{"compound": "Zr₃Mg", "space_group": "Fmmm", "method": "DFT-r2SCAN", "elastic-constant Debye temperature TD [K]": 329.3}